First-principles data

Within r2SCAN0, a neutral Al_Ga center (site 1 of 4) in Ga4Al3As7 (space group Imm2) (28-atom cell) is found to have a calculated largest energy gap near the Fermi level of 2.762 eV and a calculated E_LUMO − E_HOMO of 2.762 eV. Within HISS, a (110) slab of Zr2PdAl (about 11 Å thick, with In for the outermost Al) is found to have a DOS within ~0.2 eV of EF of 0.447 states/eV per atom. Within DFT (PBEsol), a Pt_In center in body-centered tetragonal In (1 in 32) is found to have a substitution energy of -0.3 eV. A neutral V_As center in CaCo2As2 (space group I4/mmm) (25-atom cell) was studied in r2SCAN meta-GGA, where its DOS within ~0.4 eV of EF equals 0.538 states/eV per atom, its spin polarization near the Fermi level equals -12.12 %, its total magnetization of the cell equals 11.1 Bohr magnetons and its largest on-site spin moment equals 1.586 Bohr magnetons. Bi4SeTe5 (space group Imm2) was studied in DFT (PBEsol), where its volume equals 32 Å3/atom. Within r2SCAN meta-GGA, NaSbSeS (space group P2/m) is found to have a calculated band gap Eg of 1.0 eV. Within rev-vdW-DF2, the (10-10) surface of Sc3Ru2IrAl3 (space group P-62m) (5.9 Å film) is found to have an electron work function of 3.9 eV. SrSiS3 (space group Pm-3m) was studied in DFT (PBEsol), where its volume equals 20 Å3/atom.